DFT results

crystal	symmetry	system	method	result
ordered Sn0.5Ge0.5	P63/mmc	-	DFT (PBE)	density of states within about 0.2 eV of the Fermi energy 0.516 states/eV per atom; relative energy vs. the P3m1 polymorph 128.1 meV/atom
Hf1 O8 V3	P-4m2	-	DFT (PBE)	density of states within about 0.4 eV of the Fermi energy 0.529 states/eV per atom; degree of spin polarisation around EF 95.79 %
Hf1 O6 Pb2 Sn1	P4/mmm	-	MACE-MPA-0 (machine-learned potential)	bulk elastic modulus 158 GPa
stannite-type Cu2CdSiTe4	-	+2.4% uniaxial strain along [110]	PET-OMAD-S (machine-learned potential)	strain energy 2.628 meV/atom; uniaxial stress (+ tensile, − compressive) 1.306 GPa
Mg2SiO4	P-3m1	started as C2/m	rigid-ion Morse (force field)	relative energy vs. the Pnma polymorph 182.2 meV/atom
Ga2 I1 N1	P-6m2	-	rVV10	formation energy from the elements -0.1 eV per atom
ordered Mg0.5Cd0.25Zn0.25O	Pm	-	HSE06@PBE	computed minimum direct band gap 2.674 eV
Ba1 Cd2 P2	P-3m1	-0.5% biaxial strain in the (11-20) plane	DFT (PBE)	hole effective mass (harmonic mean over directions) 0.172 m_0; strain energy 0.472 meV/atom; mean in-plane stress σ∥ (positive = tensile) -0.547 GPa